First-principles data

O_i at the 52.2° Σ75 (3 4̄ 0)/(2 1̄1 10) asymmetric GB in NiAl (CsCl type), site ranked 17 of 141 from the most stable by a learned potential, 0.81 solute atoms per nm² | r2SCAN (remark: not checked against measurements; may depend on the cell's size) | segregation energy from its most stable site in bulk NiAl (negative if bound): -1.40 eV